According to PBEsol, FeCo2Pt (Pmmm, no. 47) (remark: without LO-TO splitting) has a maximum zone-center phonon frequency (no LO-TO splitting) of 253 cm⁻¹.

At the PET-MAD-S 1.6 (machine-learned potential) level, ZnSiN2 (P3m1, no. 156) (remark: without LO-TO splitting) shows a maximum zone-center phonon frequency (no LO-TO splitting) of 1021 cm⁻¹.

According to PET-OMat-S (machine-learned potential), CoPt2Ni (Pmmm, no. 47) (remark: without LO-TO splitting) has a maximum zone-center phonon frequency (no LO-TO splitting) of 225 cm⁻¹.

At the PET-MAD-S 1.6 (machine-learned potential) level, ordered Cd0.2Zn0.8S0.2Te0.8 (Imm2, no. 44) (remark: without LO-TO splitting) shows a maximum zone-center phonon frequency (no LO-TO splitting) of 295 cm⁻¹.

At the MACE-MPA-0 (machine-learned potential) level, NiZnAl4 (I422) (remark: without LO-TO splitting) shows a maximum zone-center phonon frequency (no LO-TO splitting) of 318 cm⁻¹.

According to PBE, MnZnTe2 (P-3m1, no. 164) (remark: without LO-TO splitting) has a maximum zone-center phonon frequency (no LO-TO splitting) of 160 cm⁻¹.

According to PET-OMAD-S (machine-learned potential), Ga2AlPSb2 (P3m1) (remark: without LO-TO splitting) has a maximum zone-center phonon frequency (no LO-TO splitting) of 339 cm⁻¹.

At the MACE-MPA-0+D3(BJ) (machine-learned potential) level, YNbO4 (P21, no. 4) (remark: without LO-TO splitting) shows a maximum zone-center phonon frequency (no LO-TO splitting) of 736 cm⁻¹. As measured, YNbO4 (M fergusonite (monoclinic), C2/c) has a highest zone-centre phonon of 815 cm⁻¹ (powder, Raman-active modes only, Raman spectroscopy).

According to MACE-MPA-0 (machine-learned potential), Mn2NiAg (P4/mmm) (remark: without LO-TO splitting) has a maximum zone-center phonon frequency (no LO-TO splitting) of 218 cm⁻¹.

According to LDA, HfMoCN (P3m1, no. 156) (remark: without LO-TO splitting) has a maximum zone-center phonon frequency (no LO-TO splitting) of 734 cm⁻¹.

According to PBEsol, HfZr2N3 (P-3m1, no. 164) (remark: without LO-TO splitting) has a maximum zone-center phonon frequency (no LO-TO splitting) of 531 cm⁻¹.

At the PET-OMat-S (machine-learned potential) level, Nb2WCrN2 (P4mm) (remark: without LO-TO splitting) shows a maximum zone-center phonon frequency (no LO-TO splitting) of 548 cm⁻¹.